Simulation summary

Task: estimate the DFT (PBEsol) result for Cu<sub>4</sub>Sc<sub>3</sub>Ge<sub>4</sub> (space group Immm).
Answer: K<sub>0</sub> 121 GPa